Simulation summary

| Formula | Case | Functional | Remark | Lower end of the Si–Si bond-length range [Å] | Longest Si–Si bond length [Å] | Si–O(ads) bond length [Å] |
|---|---|---|---|---|---|---|
| dimerized Si(100) (2×1) with a monolayer of H, one on each dimer atom | surface Si atom (bonded to 3 Si, and to O of the adsorbate; level with the adsorbate-free surface's top heavy atom) beside reacted acetylacetone (enol) (turned into C5H9O2 (with H from the slab, on Si)), surface concentration Γ = 0.85 nm⁻² | r²SCAN+rVV10 | other products may be lower | 2.36 | 2.40 | 1.66 |